DFT results

## PdNiMg2O6 (space group R3, No. 146)
TM results
remark: doubtful
average electron effective mass: 4.55 m_e

## PbSn3Se2Te2 (space group Imm2, No. 44)
DFT-r2SCAN results
average distance from Sn to its 6 nearest neighbors: 3.131 Å

## AlCl3 (space group R-3, No. 148), two-dimensional structure, 3-layer slab
rVV10 results
electron affinity χ: 2.80 eV

## two-layer pseudowollastonite (CaSiO3) (space group C2/c, No. 15), Nb dopant on a Si site (site 1 of 2), 1 out of 6
DFT-PBEsol results
remark: doubtful: two programs disagree under PBEsol
substitution energy: 3.19 eV